Cs2CeCl6 (space group No. 164), free holes by HSE06+SOC -> thermopower S with 1e+18 carriers/cm³ at 900 K 851 μV K⁻¹, thermopower S with 1e+19 carriers/cm³ at 900 K 652 μV K⁻¹, thermopower S with 1e+20 carriers/cm³ at 900 K 454 μV K⁻¹, thermopower S with 1e+21 carriers/cm³ at 900 K 257 μV K⁻¹
SnSeS (space group No. 12), 300 K by r²SCAN+rVV10 -> median heat-carrier MFP 54 nm, median phonon group velocity (heat-carrying modes) 2.6 km/s, median lifetime of heat-carrying phonons 20 ps
SrAg(SeO3)2 (space group No. 15), 300 K by DFT-r2SCAN -> lattice contribution to the thermal conductivity parallel to a 1.6 W/(m K), LTC along the b-axis 2.7 W/(m K), c-axis lattice thermal conductivity 2.4 W/(m K)
YBiSe3 (space group No. 160) by r²SCAN and r²SCAN+rVV10 -> no 3.271, refractive index nc (E ∥ c) 2.707
Ge4SeS3 (space group No. 2), inner-shell 3d electrons of Ge atoms, reference: germanium, in space group 227 by DFT-r2SCAN -> binding energy with respect to the top of the valence band 29.90 eV, chemical shift of the core level 0.54 eV, initial-state component of the XPS chemical shift 0.05 eV, final-state contribution to the core-level shift 0.48 eV
LiYCu2P2 (space group No. 164) by r²SCAN+SOC (remark: The undoped crystal's own electrons and holes change the coefficient by 10 μV/K or more up to 10²⁰ per cm³ at 300 K, up to 10²¹ at 600 K and up to 10²¹ at 900 K, and the second set's often at heavier doping and lower temperature too. Those values, of which some even have their sign reversed, hang on the overlap, and on giving electrons and holes the same relaxation time. r2SCAN can close a real gap. HSE06 gives these bands no gap) -> intrinsic S at T = 300 K (DOS scattering model) -7 μV K⁻¹, intrinsic S at T = 600 K (DOS scattering model) -12 μV K⁻¹, intrinsic S at T = 900 K (DOS scattering model) -13 μV K⁻¹
Nd2O2Se (space group P-3m1), holes by DFT-HSE06 -> thermopower S with 1e+18 carriers/cm³ at 300 K 574 μV K⁻¹, thermopower S with 1e+19 carriers/cm³ at 300 K 376 μV K⁻¹, thermopower S with 1e+20 carriers/cm³ at 300 K 188 μV K⁻¹, thermopower S with 1e+21 carriers/cm³ at 300 K 49 μV K⁻¹
MgRu2O6 (space group No. 162) by DFT-HSE06 -> electronic contribution to the dielectric constant 7.75, index of refraction 2.78, birefringence 0.997, reflectance R (hν < Eg) 0.222, electronic polarisability 16.3 Å³ per formula unit
rutile MoO2 by r²SCAN+U (remark: may be too low, without LO-TO splitting) -> maximum phonon wavenumber 616 1/cm
MgInAlO4 (space group No. 91) by DFT-r2SCAN -> 11 component of the elastic stiffness tensor in Voigt notation 316 GPa, 12 component of the elastic stiffness tensor in Voigt notation 82.4 GPa, 13 component of the elastic stiffness tensor in Voigt notation 157 GPa, 33 component of the elastic stiffness tensor in Voigt notation 221 GPa, 44 component of the elastic stiffness tensor in Voigt notation 120 GPa, 66 component of the elastic stiffness tensor in Voigt notation 41.3 GPa
MnCr2S4 (space group No. 12) by DFT-r2SCAN -> directionally averaged linear thermal expansion coefficient αL at 1000 K 12.1 ppm/°C
AuOF (space group No. 148) by r²SCAN+SOC (remark: The holes are so heavy that they may hop rather than move in bands, which the calculation assumes) -> number density of carriers of each sign without doping at 900 K 1e+16 per cm³
LaSbF8 (space group P21/m) by DFT-r2SCAN (remark: without LO-TO splitting) -> top zone-centre optical mode 693 1/cm
ZnTe (space group No. 63) by r²SCAN+SOC (remark: The undoped crystal's own electrons and holes change the coefficient by 10 μV/K or more up to 10²¹ per cm³ at 300 K, up to 10²¹ at 600 K and up to 10²¹ at 900 K, and the second set's often at heavier doping and lower temperature too. Those values hang on the overlap, and on giving electrons and holes the same relaxation time. r2SCAN can close a real gap) -> thermoelectric power of the undoped crystal parallel to the a axis at 300 K 10 μV K⁻¹, thermoelectric power of the undoped crystal parallel to the a axis at 600 K 20 μV K⁻¹, thermoelectric power of the undoped crystal parallel to the a axis at 900 K 26 μV K⁻¹, intrinsic b-axis thermopower at 300 K -4 μV K⁻¹, intrinsic b-axis thermopower at 600 K -8 μV K⁻¹, intrinsic b-axis thermopower at 900 K -12 μV K⁻¹
ilmenite-type MgSnO3 (space group No. 148) by DFT-r2SCAN -> phonon free energy Fph(50 K) 71 meV/atom, phonon free energy Fph(100 K) 70 meV/atom, phonon free energy Fph(200 K) 64 meV/atom, phonon free energy Fph(298 K) 50 meV/atom, phonon free energy Fph(600 K) -26 meV/atom, phonon free energy Fph(1000 K) -182 meV/atom
FeSi-type OsSi (space group No. 198) by DFT-r2SCAN (remark: signs depend on the cell's orientation) -> piezoelectric stress coefficient e14 -1.31 C/m²